| formula | space group | method | a [Å] | c-axis length [Å] | calculated density [g cm⁻³] | mean nearest-neighbour distance [Å] |
|---|---|---|---|---|---|---|
| GaCI | P-3m1 | rev-vdW-DF2 | 3.532 | 11.05 | 5.804 | 2.187 |